crystal  symmetry  system  method  result
Rh3NiV2  Cmmm  -  r2SCAN meta-GGA  zz component of the V electric-field-gradient tensor in its principal axis system -0.44 ×10²¹ V/m²; asymmetry parameter of the electric field gradient at V 0.31; V NQCC (absolute value) 0.558 MHz; highest zero-field quadrupole resonance frequency of the V nuclei 0.118 MHz; zz component of the Ni electric-field-gradient tensor in its principal axis system -1.16 ×10²¹ V/m²; asymmetry parameter of the electric field gradient at Ni 0.81
SnGa2Au3  Pmma  -  r2SCAN meta-GGA  distance between the nearest gold and gallium atoms 2.63 Å; distance between the nearest gold and tin atoms 2.87 Å
Ga4AgRhY2  Amm2  -  r2SCAN meta-GGA  absorptive part of the interband relative permittivity at 0.5 eV 43; absorptive part of the interband relative permittivity at 0.75 eV 30; absorptive part of the interband relative permittivity at 1 eV 31; absorptive part of the interband relative permittivity at 1.25 eV 28; absorptive part of the interband relative permittivity at 1.5 eV 23; absorptive part of the interband relative permittivity at 2 eV 19
ZnIr6Zr5  Immm  -  r2SCAN meta-GGA  real part of the dielectric constant at a wavelength of 633 nm 1.8; imaginary part of the dielectric constant at a wavelength of 633 nm 25
Zn2ScY3  P4/mmm  -  r2SCAN meta-GGA  net magnetic moment μ 0.4 μ_B/atom
Zr12HfMg3  P4/mmm  -  r2SCAN meta-GGA  mean atomic volume 23 A^3/atom
Sc4RuAl  C2/c  -  r2SCAN meta-GGA  volume-normalized absorption cross section of a small nanosphere in water (400–700 nm) 18 μm²/μm³; volume-normalized absorption cross section of a small nanosphere in water (700–1350 nm) 6.4 μm²/μm³
CuRhY2  Amm2  -  r2SCAN meta-GGA  n(Y 4d) per atom summed over filled states 2.0; Y 4d-band center vs. EF (occupied states) -2.09 eV; n(Rh 4d) per atom summed over filled states 8.5; Rh 4d-band center vs. EF (occupied states) -2.32 eV; n(Cu 3d) per atom summed over filled states 9.7; Cu 3d-band center vs. EF (occupied states) -3.35 eV
RhCoMg4La2  Amm2  -  r2SCAN meta-GGA  mean atomic volume 23 A^3/atom
InCuLu  P-62m  -  r2SCAN meta-GGA  volume-normalized absorption cross section of a small nanosphere in water (400–700 nm) 17 μm²/μm³; volume-normalized absorption cross section of a small nanosphere in water (700–1350 nm) 4.6 μm²/μm³
Ga5InMg2  Pbam  -  r2SCAN meta-GGA  reflectance (λ = 450 nm) 86 %; reflectance (λ = 550 nm) 87 %; reflectance (λ = 633 nm) 90 %; reflectance (λ = 650 nm) 90 %
PtPd2Y3  P21/m  -  r2SCAN meta-GGA  absorptive part of the interband relative permittivity at 0.5 eV 64; absorptive part of the interband relative permittivity at 0.75 eV 43; absorptive part of the interband relative permittivity at 1 eV 31; absorptive part of the interband relative permittivity at 1.25 eV 24; absorptive part of the interband relative permittivity at 1.5 eV 17; absorptive part of the interband relative permittivity at 2 eV 14
Fr2LiAmBr6  Fm-3m  -  HSE06 hybrid DFT  theoretical direct band gap 2.47 eV
Zn3Mn4Y2C3  C2/c  -  r2SCAN meta-GGA  density of states at the Fermi level 0.37 per eV per atom
GaK3F6  R-3  -  r2SCAN shifted to the HSE06 gap  lowest photon energy with direct absorption coefficient α_dir ≥ 1 μm⁻¹ 8.82 eV; theoretical absorption onset relative to the band gap 0.36 eV; lowest photon energy with direct absorption coefficient α_dir ≥ 10 μm⁻¹ 9.22 eV; coefficient of direct absorption for 589 nm light 0.00 per μm; ideal solar cell efficiency for a 0.5 μm thick absorber with direct absorption only 0.0 %
Ru2MnV  P4/mmm  -  r2SCAN meta-GGA  ħω_p 4.38 eV; vF,rms 4.51 ×10⁵ m/s; resistivity–mean free path product (ρλ) 12.8 ×10⁻¹⁶ Ω m²; plasma frequency along the direction where it is lowest 4.29 eV; highest plasma frequency ωp in any direction 4.58 eV; ρλ product along the best axis 11.9 ×10⁻¹⁶ Ω m²
Hg2ReO6H  Cm  -  r2SCAN+rVV10  enthalpy of formation -1.1 eV/atom
IrRuLaGe2  I-4m2  -  r2SCAN meta-GGA  shear modulus G 79.8 GPa; E 200 GPa; lateral contraction ratio ν 0.25; density 10.2 g/cc; bulk modulus (K) 132 GPa; A^U 0.19
Fe2La2B2C  C2/m  -  r2SCAN meta-GGA  B 2p-band center vs. EF (occupied states) -2.53 eV; n(C 2p) per atom summed over filled states 3.1; C 2p-band center vs. EF (occupied states) -3.54 eV
Sn2Be2AsP3  C2  119Sn Mössbauer spectroscopy  r2SCAN meta-GGA  Sn isomer shift δ (vs. CaSnO3 or SnO2) 1.67 mm/s; Sn quadrupole splitting -0.13 mm/s; zz component of the Sn electric-field-gradient tensor in its principal axis system 1.44 ×10²¹ V/m²; asymmetry parameter of the electric field gradient at Sn 0.83
PuULiSe4  Imma  -  r2SCAN+rVV10  mean atomic volume 29 A^3/atom
Zn6AgPt3  P21/m  -  r2SCAN meta-GGA  ħω_p 5.80 eV; vF,rms 8.08 ×10⁵ m/s; resistivity–mean free path product (ρλ) 12.5 ×10⁻¹⁶ Ω m²; plasma frequency along the direction where it is lowest 4.38 eV; highest plasma frequency ωp in any direction 7.38 eV; ρλ product along the best axis 8.11 ×10⁻¹⁶ Ω m²
CuK2Cs4Si2O8  P42/mnm  -  r2SCAN+U  local magnetic moment on Cu 0.62 μB
U2Cs3SCl10  I4/mmm  -  r2SCAN+U shifted to the HSE06 gap  refractive index in the long-wavelength limit 2.05; optical dielectric constant 4.18; refractive index at 589 nm 1.71; birefringence in the long-wavelength limit 0.785; birefringence value (Δn) at λ = 589 nm 0.304; lowest photon energy with direct absorption coefficient α_dir ≥ 1 μm⁻¹ 1.14 eV